Computed values

| Compound | Space group | Theory | Remark | E_surf [J/m²] |
|---|---|---|---|---|
| (10-11) B8O surface | R3m | r2SCAN meta-GGA | may be polar | 3.06 |